## V_O defect in the interface region of a-Al2O3 on a-SiO2, 2.1 Å deep in the a-Al2O3 layer measured from interface 2, bonded to 3 Al
HSE06 results
remark: one site in one model; this method missed its lab check
27Al isotropic hyperfine interaction at the main spin-bearing atom, charge state +1: 543.7 MHz

## near-interfacial oxygen vacancy in the Al2O3/Al0.25Ga0.75N(0001) system, Al2O3/Al0.25Ga0.75N interface #2 (N-polar, (000-1)), 3.9 Å on the amorphous Al2O3 side, bonded to 4 Al
HSE06 results
remark: one site in one model; this method missed its lab check
27Al isotropic hyperfine interaction at the main spin-bearing atom, charge state +1: 146.1 MHz

## an O vacancy near the interface of amorphous Al2O3 on amorphous In3GaZn2O8, 3.2 Å into the amorphous Al2O3 from interface 1, at a site bonded to 3 Al
HSE06 results
remark: one site in one model; this method missed its lab check
27Al isotropic hyperfine interaction at the main spin-bearing atom, charge state +1: 523.1 MHz

## an O vacancy near the interface of amorphous Al2O3 on β-Ga2O3(-201), 1.0 Å into the amorphous Al2O3 from interface 2, at a site bonded to 3 Al
HSE06 results
remark: one site in one model; this method missed its lab check
27Al isotropic hyperfine interaction at the main spin-bearing atom, charge state +1: 234.9 MHz

## near-interfacial oxygen vacancy in the Al2O3/GaN(0001) system, Al2O3/GaN interface #1 (Ga-polar, (0001)), 4.8 Å on the amorphous Al2O3 side, bonded to 3 Al
HSE06 results
remark: one site in one model; this method missed its lab check
27Al isotropic hyperfine interaction at the main spin-bearing atom, charge state +1: 335.1 MHz

## near-interfacial V_O defect with one H atom added, a-Al2O3 on a-InGaZnO4, 2.0 angstroms inside the Al2O3 (amorphous) from interface 1
HSE06 results
remark: one site in one model; the passivant doesn't stay bonded at the defect; its depth differs with its charge; this method missed its lab check
27Al isotropic hyperfine interaction at the main spin-bearing atom, charge state +2: 286.0 MHz

## near-interfacial V_O defect with one H atom added, a-Al2O3 on a-InGa3Zn2O8, 5.2 angstroms inside the Al2O3 (amorphous) from interface 1
HSE06 results
remark: one site in one model; the passivant doesn't stay bonded at the defect; this method missed its lab check
27Al isotropic hyperfine interaction at the main spin-bearing atom, charge state +2: 549.4 MHz

## an N vacancy near the interface of Si3N4 on the polar faces of Al0.25Ga0.75N, 3.3 Å into the Al0.25Ga0.75N from interface 2, the N face, (000-1), of Al0.25Ga0.75N against Si3N4, at a site bonded to 1 Al + 3 Ga
HSE06 results
remark: one site in one model; this method missed its lab check
27Al isotropic hyperfine interaction at the main spin-bearing atom, charge state 0: 189.1 MHz